Simulation summary

MACE-MPA-0+D3(BJ) (machine-learned potential) run on HfS3 (P21/m) finished: lowest optical-branch frequency at the BZ center (negative for an imaginary mode) = 65.48 cm⁻¹
PBEsol run on CaVB4 (P6/mmm) finished: lowest optical-branch frequency at the BZ center (negative for an imaginary mode) = 227.2 cm⁻¹, ab-plane electron-phonon resistivity at 300 K = 15.68 micro-ohm cm, phonon-limited resistivity along the c axis at 300 K = 39.36 micro-ohm cm, λ = 0.375, 300 K electron mean free path = 6.952 nm